Calculated properties

According to PET-OMat-S (machine-learned potential), the (11-20) surface of Li2UN2 [P-3m1] (5.2 Å film) has a surface energy of 1.06 J/m².
At the GGA-PBEsol level, the (100) surface of BaSrZr2O6 [I-42m] (8.7 Å film) shows a mean distance to the nearest neighbour of 2.131 Å, a distance between the film's outermost nuclei of 7.771 Å and a shortest distance between two atoms of 1.924 Å.
At the PET-OMat-S (machine-learned potential) level, trigonal HfTiN [P3m1] shows a volume of 14.1 Å³ per atom.
According to r²SCAN, orthorhombic ordered In0.6Al0.4P0.6As0.4(100) [Imm2] (6.1 Å thin film) has a calculated band gap of 0.57 eV.
According to HSE03, tetragonal Ir8Pt(101) [I4/mmm] (13.9 Å thin film) (remark: doubtful: it includes the strain energy of another functional's geometry) has a surface energy of 3.11 J/m².
At the MACE-MPA-0+D3(BJ) (machine-learned potential) level, monoclinic BaPbHgO2Br2 [Cm] shows an energy of formation of -1.68 eV per atom.
At the r²SCAN level, the neutral arsenic vacancy (site 1 of 2) in monoclinic ordered Ta0.25Nb0.75As0.5P0.5 [C2] (32-atom supercell, referenced to the pure elements) shows a defect formation energy of 4.13 eV.
According to GGA-PBEsol, orthorhombic SrAg5Se4 [Immm] has a lattice constant a of 4.218 Å, a lattice constant b of 7.731 Å and a lattice constant c of 14.12 Å.
According to GGA-PBEsol, a (100)-oriented film of Ti2Al3 (film thickness ~8 Å, {110}-oriented with respect to the parent cubic axes) has a lattice constant a of 2.779 Å, a lattice constant b of 21.07 Å, a mean distance to the nearest neighbour of 2.697 Å and a height between the outermost atoms of 6.716 Å.
According to rVV10, Ru2AlSi [P4/mmm] has a calculated band gap of 0.00 eV.
At the GGA-PBEsol level, substitutional hafnium on the aluminum site in C11b Cr2Al (1 of 9 replaced) shows a density of states within about 0.4 eV of the Fermi level of 0.783 states/eV per atom.
At the GGA-PBEsol level, the neutral oxygen vacancy (site 6 of 8) in monoclinic ordered Mg0.625Zn0.375O [Pm] (32-atom supercell, referenced to the pure elements) shows a defect formation energy of 5.31 eV.
At the HSE level, tetragonal Ba2CrO3F(100) [P4/nmm] (5.9 Å thin film) shows an electron affinity of 1.32 eV.
At the r²SCAN level, substitutional nitrogen on the oxygen site in a sheet of H2P2ZrO6 (1 of 18 replaced) shows a net spin moment of the cell of 1 μB and a largest spin moment on one atom of 0.555 μB.
At the PET-OMat-S (machine-learned potential) level, the neutral indium vacancy (site 1 of 5) in tetragonal Ba2AgIn7 [P-4m2] (30-atom supercell, referenced to the pure elements) shows a defect formation energy of 0.51 eV.
According to PBEsol+DMFT, substitutional cadmium on the calcium site in monoclinic CaMnF5 [C2/c] (1 of 4 replaced) (remark: not the ground state) has a largest lasting moment of a d shell in the paramagnet of 3.919 μB and a largest instantaneous moment of a d shell of 3.967 μB.
According to r2SCAN+SOC, Au4Cu2LiZn2 [C2/m] has a density of states within about 0.4 eV of the Fermi level of 0.256 states/eV per atom and an energy of mixing from Au4Cu2Zn3 and Au4Cu2Li3 in the C2/m structure of -9.343 meV/atom.
At the r²SCAN level, PdAu5Cu4 [Cmmm] shows a density of states within about 0.4 eV of the Fermi level of 0.265 states/eV per atom, a shear modulus (Hill average) of 40.06 GPa, a Young's modulus (Hill average) of 110.8 GPa, an energy of mixing from Au3Cu2 and Pd3Cu2 in the I4/mmm structure of -28.96 meV/atom, a Poisson's ratio (Hill average) of 0.384 and a longitudinal speed of sound in a polycrystal of 3.756 km/s.
At the optB86b-vdW+U level, monoclinic MgCrP2O7 [C2] shows a largest spin moment on one atom of 3.766 μB.
At the r²SCAN level, tetragonal Ti2VC3(100) [I4/mmm] (4.5 Å thin film) (remark: doubtful) shows a density of states within about 0.2 eV of the Fermi level of 0.420 states/eV per atom.
According to r2SCAN+D3(BJ)-ATM, substitutional iridium on the niobium site (6-fold site) in Dion–Jacobson phase CsSr2Nb3O10 (1 of 6 replaced) has a substitution energy of 7.67 eV.
At the r2SCAN+SOC level, CaPdCuGa2 [I-4m2] shows a volume of 18.4 Å³ per atom.
According to TASK, tetragonal ordered Ga0.2Al0.8N(100) [I-4] (13.9 Å thin film) has a calculated band gap of 1.90 eV.
According to SOGGA, a (0001)-oriented film of Ni2Sn3 (about 11 Å thick, with palladium in place of the outermost nickel) has a density of states within about 0.2 eV of the Fermi level of 0.539 states/eV per atom.